Calculated properties

Compound	Case	Theory	Remark	Result
gas-phase reaction GeI2 → GeI + I	-	a collision-limit estimate on ωB97M-V//PBE0-D3(BJ)	not checked against measurements; spin-orbit coupling is treated only roughly	log10 of an upper bound on the high-pressure rate constant in s⁻¹ (200 °C) -10.9; log10 of an upper bound on the high-pressure rate constant in s⁻¹ (300 °C) -6.3; log10 of an upper bound on the high-pressure rate constant in s⁻¹ (400 °C) -3.0
gas-phase reaction Rh(acac)(C4H6) → Rh(C4H6) + acac	C4H6: butadiene, acac: acetylacetonato	a collision-limit estimate on PBE0-D3(BJ)	not checked against measurements	log10 of an upper bound on the high-pressure rate constant in s⁻¹ (200 °C) -24.7; log10 of an upper bound on the high-pressure rate constant in s⁻¹ (300 °C) -16.7; log10 of an upper bound on the high-pressure rate constant in s⁻¹ (400 °C) -11.0
gas-phase reaction BF3(thf) → BF3 + THF	thf: tetrahydrofuran	a collision-limit estimate on ωB97M-V//PBE0-D3(BJ)	not checked against measurements	log10 of an upper bound on the high-pressure rate constant in s⁻¹ (200 °C) 10.4; log10 of an upper bound on the high-pressure rate constant in s⁻¹ (300 °C) 11.8; log10 of an upper bound on the high-pressure rate constant in s⁻¹ (400 °C) 12.7
gas-phase reaction GaMe2(CH2tBu) → GaMe2 + CH2tBu	-	a collision-limit estimate on PBE0-D3(BJ)	not checked against measurements	log10 of an upper bound on the high-pressure rate constant in s⁻¹ (200 °C) -12.6; log10 of an upper bound on the high-pressure rate constant in s⁻¹ (300 °C) -6.9; log10 of an upper bound on the high-pressure rate constant in s⁻¹ (400 °C) -3.0
gas-phase reaction Zr(iPr)Cl3 → ZrCl3 + iPr	-	a collision-limit estimate on r²SCAN-D4//PBE0-D3(BJ)	not checked against measurements	log10 of an upper bound on the high-pressure rate constant in s⁻¹ (200 °C) -7.8; log10 of an upper bound on the high-pressure rate constant in s⁻¹ (300 °C) -3.1; log10 of an upper bound on the high-pressure rate constant in s⁻¹ (400 °C) 0.2
gas-phase reaction [Mg(OSiMe3)2]2 → 2 Mg(OSiMe3)2	-	a collision-limit estimate on PBE0-D3(BJ)	not checked against measurements	log10 of an upper bound on the high-pressure rate constant in s⁻¹ (200 °C) -10.8; log10 of an upper bound on the high-pressure rate constant in s⁻¹ (300 °C) -5.2; log10 of an upper bound on the high-pressure rate constant in s⁻¹ (400 °C) -1.4
gas-phase reaction Zn(NMe2)(OiPr) → Zn(NMe2) + OiPr	-	a collision-limit estimate on ωB97M(2)//PBE0-D3(BJ)	not checked against measurements	log10 of an upper bound on the high-pressure rate constant in s⁻¹ (200 °C) -22.1; log10 of an upper bound on the high-pressure rate constant in s⁻¹ (300 °C) -14.8; log10 of an upper bound on the high-pressure rate constant in s⁻¹ (400 °C) -9.7
gas-phase reaction Co(MeCp)(cod) → Co(cod) + MeCp	cod: 1,5-cyclooctadiene	a collision-limit estimate on PBE0-D3(BJ)	not checked against measurements	log10 of an upper bound on the high-pressure rate constant in s⁻¹ (200 °C) -18.2; log10 of an upper bound on the high-pressure rate constant in s⁻¹ (300 °C) -11.3; log10 of an upper bound on the high-pressure rate constant in s⁻¹ (400 °C) -6.4
gas-phase reaction CoCp(CO)(thf) → CoCp(thf) + CO	thf: tetrahydrofuran	a collision-limit estimate on PBE0-D3(BJ)	not checked against measurements; the functionals disagree widely; a ground state's spin is unsure	log10 of an upper bound on the high-pressure rate constant in s⁻¹ (200 °C) 2.1; log10 of an upper bound on the high-pressure rate constant in s⁻¹ (300 °C) 4.9; log10 of an upper bound on the high-pressure rate constant in s⁻¹ (400 °C) 6.9
gas-phase reaction Lu(NMe2)3 → Lu(NMe2)2 + NMe2	-	a collision-limit estimate on CCSD(T)//PBE0-D3(BJ)	not checked against measurements	log10 of an upper bound on the high-pressure rate constant in s⁻¹ (200 °C) -18.0; log10 of an upper bound on the high-pressure rate constant in s⁻¹ (300 °C) -11.4; log10 of an upper bound on the high-pressure rate constant in s⁻¹ (400 °C) -6.8
gas-phase reaction TiCl2(OH)2 → TiCl(OH)2 + Cl	-	a collision-limit estimate on PBE0-D3(BJ)	not checked against measurements	log10 of an upper bound on the high-pressure rate constant in s⁻¹ (200 °C) -26.0; log10 of an upper bound on the high-pressure rate constant in s⁻¹ (300 °C) -18.5; log10 of an upper bound on the high-pressure rate constant in s⁻¹ (400 °C) -13.2
the gas-phase reaction AuMe(SMe2) → AuMe + Me2S	-	a collision-limit estimate on PBE0-D3(BJ)	not checked against measurements	log10 of an upper bound on the high-pressure rate constant in s⁻¹ (200 °C) 2.2; log10 of an upper bound on the high-pressure rate constant in s⁻¹ (300 °C) 4.8; log10 of an upper bound on the high-pressure rate constant in s⁻¹ (400 °C) 6.6
gas-phase reaction WCl5(CO) → WCl5 + CO	-	a collision-limit estimate on ωB97M-V//PBE0-D3(BJ)	not checked against measurements; spin-orbit coupling is treated only roughly; at the collision or kT/h limit	log10 of an upper bound on the high-pressure rate constant in s⁻¹ (200 °C) 13.0; log10 of an upper bound on the high-pressure rate constant in s⁻¹ (300 °C) 13.1; log10 of an upper bound on the high-pressure rate constant in s⁻¹ (400 °C) 13.1
gas-phase reaction CrO2(OtBu)2 → CrO2(OtBu) + OtBu	-	a collision-limit estimate on PBE0-D3(BJ)	not checked against measurements	log10 of an upper bound on the high-pressure rate constant in s⁻¹ (200 °C) -10.4; log10 of an upper bound on the high-pressure rate constant in s⁻¹ (300 °C) -4.9; log10 of an upper bound on the high-pressure rate constant in s⁻¹ (400 °C) -1.0
gas-phase reaction ZnCl(O2CH) → ZnCl + O2CH	-	a collision-limit estimate on PBE0-D3(BJ)	not checked against measurements	log10 of an upper bound on the high-pressure rate constant in s⁻¹ (200 °C) -25.8; log10 of an upper bound on the high-pressure rate constant in s⁻¹ (300 °C) -18.0; log10 of an upper bound on the high-pressure rate constant in s⁻¹ (400 °C) -12.6
gas-phase reaction CoCp(CO)(py) → CoCp(CO) + pyridine	py: pyridine	a collision-limit estimate on ωB97M-V//PBE0-D3(BJ)	not checked against measurements; a ground state's spin is unsure	log10 of an upper bound on the high-pressure rate constant in s⁻¹ (200 °C) 10.9; log10 of an upper bound on the high-pressure rate constant in s⁻¹ (300 °C) 12.1; log10 of an upper bound on the high-pressure rate constant in s⁻¹ (400 °C) 12.9
gas-phase reaction ZrFCl3 → ZrFCl2 + Cl	-	a collision-limit estimate on ωB97M-V//PBE0-D3(BJ)	not checked against measurements	log10 of an upper bound on the high-pressure rate constant in s⁻¹ (200 °C) -35.6; log10 of an upper bound on the high-pressure rate constant in s⁻¹ (300 °C) -26.5; log10 of an upper bound on the high-pressure rate constant in s⁻¹ (400 °C) -20.0
gas-phase reaction FeI2 → FeI + I	-	a collision-limit estimate on CCSD(T)//PBE0-D3(BJ)	not checked against measurements; a ground state's spin is unsure; a large T1 diagnostic	log10 of an upper bound on the high-pressure rate constant in s⁻¹ (200 °C) -22.9; log10 of an upper bound on the high-pressure rate constant in s⁻¹ (300 °C) -16.1; log10 of an upper bound on the high-pressure rate constant in s⁻¹ (400 °C) -11.2
the gas-phase reaction Rh(allyl)(CO)2 → Rh(CO)2 + allyl	-	a collision-limit estimate on CCSD(T)//PBE0-D3(BJ)	not checked against measurements; the program warned about an electronic state	log10 of an upper bound on the high-pressure rate constant in s⁻¹ (200 °C) -17.5; log10 of an upper bound on the high-pressure rate constant in s⁻¹ (300 °C) -10.9; log10 of an upper bound on the high-pressure rate constant in s⁻¹ (400 °C) -6.3
the gas-phase reaction [Y(NEtMe)3]2 → 2 Y(NEtMe)3	-	a collision-limit estimate on ωB97M(2)//PBE0-D3(BJ)	not checked against measurements	log10 of an upper bound on the high-pressure rate constant in s⁻¹ (200 °C) -7.5; log10 of an upper bound on the high-pressure rate constant in s⁻¹ (300 °C) -2.8; log10 of an upper bound on the high-pressure rate constant in s⁻¹ (400 °C) 0.6
gas-phase reaction Al(NMe2)2(OiPr) → Al(NMe2)(OiPr) + NMe2	-	a collision-limit estimate on r²SCAN-D4//PBE0-D3(BJ)	not checked against measurements	log10 of an upper bound on the high-pressure rate constant in s⁻¹ (200 °C) -18.2; log10 of an upper bound on the high-pressure rate constant in s⁻¹ (300 °C) -11.6; log10 of an upper bound on the high-pressure rate constant in s⁻¹ (400 °C) -6.9
the gas-phase reaction TiF2 → TiF + F	-	a collision-limit estimate on r²SCAN-D4//PBE0-D3(BJ)	not checked against measurements	log10 of an upper bound on the high-pressure rate constant in s⁻¹ (200 °C) -52.5; log10 of an upper bound on the high-pressure rate constant in s⁻¹ (300 °C) -40.5; log10 of an upper bound on the high-pressure rate constant in s⁻¹ (400 °C) -32.1
the gas-phase reaction SnMe3(CH2SiMe3) → SnMe3 + CH2SiMe3	-	a collision-limit estimate on PBE0-D3(BJ)	not checked against measurements	log10 of an upper bound on the high-pressure rate constant in s⁻¹ (200 °C) -11.6; log10 of an upper bound on the high-pressure rate constant in s⁻¹ (300 °C) -6.0; log10 of an upper bound on the high-pressure rate constant in s⁻¹ (400 °C) -2.2
gas-phase reaction SeMe(NCO) → SeMe + NCO	-	a collision-limit estimate on ωB97M(2)//PBE0-D3(BJ)	not checked against measurements	log10 of an upper bound on the high-pressure rate constant in s⁻¹ (200 °C) -11.2; log10 of an upper bound on the high-pressure rate constant in s⁻¹ (300 °C) -6.1; log10 of an upper bound on the high-pressure rate constant in s⁻¹ (400 °C) -2.6
gas-phase reaction AlMeCl2(AsH3) → AlMeCl2 + AsH3	-	a collision-limit estimate on ωB97M-V//PBE0-D3(BJ)	not checked against measurements	log10 of an upper bound on the high-pressure rate constant in s⁻¹ (200 °C) 12.1; log10 of an upper bound on the high-pressure rate constant in s⁻¹ (300 °C) 12.9
gas-phase reaction SnCl2(NH2Me) → SnCl2 + MeNH2	-	a collision-limit estimate on r²SCAN-D4//PBE0-D3(BJ)	not checked against measurements	log10 of an upper bound on the high-pressure rate constant in s⁻¹ (200 °C) 6.0; log10 of an upper bound on the high-pressure rate constant in s⁻¹ (300 °C) 8.1; log10 of an upper bound on the high-pressure rate constant in s⁻¹ (400 °C) 9.5
the gas-phase reaction ZnCp2 → ZnCp + Cp	-	a collision-limit estimate on ωB97M-V//PBE0-D3(BJ)	not checked against measurements	log10 of an upper bound on the high-pressure rate constant in s⁻¹ (200 °C) -8.6; log10 of an upper bound on the high-pressure rate constant in s⁻¹ (300 °C) -3.8; log10 of an upper bound on the high-pressure rate constant in s⁻¹ (400 °C) -0.5
the gas-phase reaction Zr(OMe)4(NHMe2) → Zr(OMe)4 + HNMe2	-	a collision-limit estimate on r²SCAN-D4//PBE0-D3(BJ)	not checked against measurements	log10 of an upper bound on the high-pressure rate constant in s⁻¹ (200 °C) 10.0; log10 of an upper bound on the high-pressure rate constant in s⁻¹ (300 °C) 11.3; log10 of an upper bound on the high-pressure rate constant in s⁻¹ (400 °C) 12.2
gas-phase reaction GaF2(OH) → GaF(OH) + F	-	a collision-limit estimate on ωB97M(2)//PBE0-D3(BJ)	not checked against measurements	log10 of an upper bound on the high-pressure rate constant in s⁻¹ (200 °C) -39.0; log10 of an upper bound on the high-pressure rate constant in s⁻¹ (300 °C) -29.2; log10 of an upper bound on the high-pressure rate constant in s⁻¹ (400 °C) -22.4
gas-phase reaction Hf(CF3)(OMe)3 → Hf(OMe)3 + CF3	-	a collision-limit estimate on ωB97M-V//PBE0-D3(BJ)	not checked against measurements	log10 of an upper bound on the high-pressure rate constant in s⁻¹ (200 °C) -16.9; log10 of an upper bound on the high-pressure rate constant in s⁻¹ (300 °C) -10.3; log10 of an upper bound on the high-pressure rate constant in s⁻¹ (400 °C) -5.6
gas-phase reaction LaCl3(NH3) → LaCl3 + NH3	-	a collision-limit estimate on PBE0-D3(BJ)	not checked against measurements	log10 of an upper bound on the high-pressure rate constant in s⁻¹ (200 °C) 4.5; log10 of an upper bound on the high-pressure rate constant in s⁻¹ (300 °C) 6.7; log10 of an upper bound on the high-pressure rate constant in s⁻¹ (400 °C) 8.3
gas-phase reaction Zr(MeCp)H3 → Zr(MeCp)H2 + H	-	a collision-limit estimate on ωB97M-V//PBE0-D3(BJ)	not checked against measurements	log10 of an upper bound on the high-pressure rate constant in s⁻¹ (200 °C) -17.0; log10 of an upper bound on the high-pressure rate constant in s⁻¹ (300 °C) -11.0; log10 of an upper bound on the high-pressure rate constant in s⁻¹ (400 °C) -6.8